First-principles data

cubic K4Ta3NbO12 (Im-3m, No. 229), neutral O self-interstitial, calculated in a cell of 40 atoms / DD-RSH-CAM / calculated largest eigenvalue gap in the neighborhood of the Fermi level: 4.093 eV / calculated E_LUMO − E_HOMO: 4.093 eV
Ta4Mo3 (C2/m) / EAM (force field) / bulk modulus: 216 GPa
Ca2Zn3Al (P63/mmc) / DFT-PBEsol / bulk modulus: 57 GPa
orthorhombic CoNi3Al4 (Pmmm, No. 47) / DFT-PBEsol / density of electronic states g(E) within roughly 0.4 eV on either side of the Fermi level: 0.510 states/eV per atom